Compound & Symmetry & Functional & Average Ga-site bond length (6 nearest neighbors) [Å] \\
\hline
GaSbTe3 & Cc & DFT-PBE & 3.161 \\
Ga$_{3}$SbSeTe$_{5}$ & #8 & DFT-PBE & 2.983 \\
Ga$_{2}$GeSiO$_{7}$ & #8 & DFT-PBEsol & 2.080 \\
YSc3GaN5 & Cm & DFT-PBEsol & 2.250 \\
Sc5GaN6 & C2/m & DFT-PBEsol & 2.199 \\
GaScN$_{2}$ & #12 & DFT-PBE & 2.188 \\